Simulation summary

Calculations on a neutral Mg-on-Zr antisite in cubic InRhZrMg [F-43m] (32-atom supercell, elemental reference states) with PBEsol (remark: doubtful) yield a formation energy of 1.50 eV.

With LDA, we obtain for a substitutional Hg impurity at the Al site in tetragonal Al<sub>2</sub>IrO<sub>6</sub> [P4<sub>2</sub>/mnm] (site fraction 1/8) a density of states within about 0.4 eV of the Fermi level of 0.434 states/eV per atom.